DFT results

crystal, space group, system, theory, remark, ordinary weak-field Hall coefficient at 295 K (negative if electron-like) (field along a) [×10⁻¹⁰ m³/C], ordinary weak-field Hall coefficient at 295 K (negative if electron-like) (field along c) [×10⁻¹⁰ m³/C], ordinary weak-field Hall coefficient at 295 K (negative if electron-like) (averaged over directions) [×10⁻¹⁰ m³/C]
T′-La2PdO4, I4/mmm, r2SCAN structure, LAK + Boltzmann transport with a constant relaxation time, "the same calculation in r2SCAN missed its lab check on Hall coefficients for a constant mean free path; it has a gap, or nearly one, in some functional, so may be no metal; the mean Hall coefficient's sign depends on the scattering that is assumed; may not be converged; so anisotropic that a polycrystal's value can lie far from the mean; numerically unsure, as it hardly conducts in one direction", 2.03, -58.3, -18.1
HgTaS2, R-3m, r2SCAN structure, PBEsol + Boltzmann transport with a constant mean free path, "the same calculation in r2SCAN missed its lab check; without dispersion, so weakly bound layers or chains may lie too far apart; the lattice has imaginary phonons at 295 K in one or more functionals; so anisotropic that a polycrystal's value can lie far from the mean", -1.30, -3.35, -1.99
La2H5, I41/amd, r2SCAN structure, PBEsol + Boltzmann transport with a constant mean free path, the same calculation in r2SCAN missed its lab check; the mean Hall coefficient's sign depends on the scattering that is assumed, -3.85, 2.20, -1.83
La2Rh2In, P4/mbm, r2SCAN-relaxed structure, PBEsol + Boltzmann transport with a constant mean free path, the same calculation in r2SCAN missed its lab check, -2.37, -7.28, -4.00